Calculated properties

orthorhombic Dy3AlS6 [#36], wavelength: 355, thickness: 2000, diameter: 80, bias: 5, gap: HSE06, bands: semilocal
functional: AMSET (on r2SCAN's bands)
electron mobility (μe) in the PD: 21.7 cm2/V·s
hole drift mobility in the photodiode: 6.0 cm2/V·s

InVO4-III, wavelength: 190, thickness: 2000, diameter: 50, bias: 3, gap: HSE06, bands: semilocal
functional: AMSET (on r2SCAN's bands)
electron mobility (μe) in the PD: 3.8 cm2/V·s
hole drift mobility in the photodiode: 8.2 cm2/V·s

monoclinic SrCa5O6 [#12]
functional: AMSET (on r2SCAN's bands)
electron mobility (μe) in the PD: 54.1 cm2/V·s
hole drift mobility in the photodiode: 10.0 cm2/V·s

Sr2PbO4 [Pbam]
functional: AMSET (on r2SCAN's bands)
electron mobility (μe) in the PD: 63.4 cm2/V·s
hole drift mobility in the photodiode: 2.6 cm2/V·s

SmScO3 [Pnma]
functional: AMSET (on r2SCAN's bands)
electron mobility (μe) in the PD: 7.5 cm2/V·s
hole drift mobility in the photodiode: 4.8 cm2/V·s

monoclinic Ba2Cu2ZrS5 [#12]
functional: AMSET (on r2SCAN's bands)
electron mobility (μe) in the PD: 18.9 cm2/V·s
hole drift mobility in the photodiode: 15.6 cm2/V·s

monoclinic KSc(SO4)2 [#12]
functional: AMSET (on r2SCAN's bands)
electron mobility (μe) in the PD: 1.4 cm2/V·s
hole drift mobility in the photodiode: 1.2 cm2/V·s

KCuHfS3 [Cmcm]
functional: AMSET (on r2SCAN's bands)
electron mobility (μe) in the PD: 11.0 cm2/V·s
hole drift mobility in the photodiode: 13.8 cm2/V·s

tetragonal Ag2BeSnTe4 [#82], wavelength: 850, thickness: 800, diameter: 10, bias: 2.8, gap: HSE06, bands: hse06, electron mobility: 1100
functional: a device simulation on DFT inputs
remark: with an input set by hand
electron mobility (μe) in the PD: 1100.0 cm2/V·s

tetragonal Cu2CdO4 [#88]
functional: AMSET (on r2SCAN+U's bands)
electron mobility (μe) in the PD: 21.8 cm2/V·s
hole drift mobility in the photodiode: 7.0 cm2/V·s

zincospiroffite (Zn2Te3O8)
functional: AMSET (on r2SCAN's bands)
electron mobility (μe) in the PD: 8.6 cm2/V·s
hole drift mobility in the photodiode: 2.9 cm2/V·s

monoclinic K2Cu2ThS4 [#12]
functional: AMSET (on HSE06's bands)
electron mobility (μe) in the PD: 11.9 cm2/V·s
hole drift mobility in the photodiode: 7.4 cm2/V·s